First-principles data

Calculations on ScZn₂GaAl (space group Imm2, No. 44) with DFT (r2SCAN) yield a volume of 17 Å^3/atom. With DFT (PBEsol), we obtain for Pb₂AlNbO₆ (space group P4/mmm, No. 123) a calculated smallest direct gap of 0.811 eV. With DFT (r2SCAN), we obtain for ordered MgSi₁.₅Ge₀.₅O₅ (space group P1̄, No. 2) a calculated density of 3.800 g/cm³, a mean nearest-neighbour (NN) spacing of 1.698 angstrom, a lattice parameter a of 5.182 angstrom, a cell parameter along the b axis of 5.212 angstrom, a cell parameter along the c axis of 6.731 angstrom and a ⟨dNN⟩ (Mg site, 7-fold coordination) of 2.199 angstrom. With DFT (r2SCAN), we obtain for In2AlGa3Sb6 (space group P1) an effective mass of electrons of 0.03 m0.